First-principles data

A surface W atom (bonded to 10 W, and to Cl of the adsorbate; level with the adsorbate-free surface's top heavy atom; one of 6 alike) beside reacted PCl3 (split into P (on W) and 3 × Cl (on W)) on pristine tungsten (110) substrate (θ = 0.88 nm⁻²) was studied in RPBE ΔSCF on r2SCAN+rVV10 geometries (remark: its lab check passed, but had no case like this; other products may be lower), where its W 4f7/2 BE (vs. EF, one-point calibration to experiment) equals 31.27 eV and its W 4f7/2 CLS relative to the substrate component equals -0.12 eV.